{"formula": "KScO2", "sg": "P63/mmc", "xc": "HSE", "calculated minimum direct band gap [eV]": 6.03, "calculated band gap in the presence of spin-orbit coupling [eV]": 5.46}